Calculations on Na5LiC6 in Imm2 with WC yield a calculated VBM–CBM gap of 3.44 eV.
Calculations on CrFe2 (10-10) in P-3m1 (10.3 Å thick layer) with GGA-PBEsol yield a density of electronic states g(E) within roughly 0.2 eV on either side of the Fermi level of 1.060 states/eV per atom, a spin polarisation of the electronic states near the Fermi level of 7.32 % and a highest spin moment of any atom of 2.264 Bohr magnetons.
With GGA-PBEsol, we obtain for Al2NP (11-20) in P3m1 (5.2 Å thick layer) an ionisation energy of 5.41 eV.
With GGA-PBE, we obtain for the (11-20) surface of Cd3S2Se in P3m1 (8.5 Å film) a surface energy γ of 0.30 J/m^2.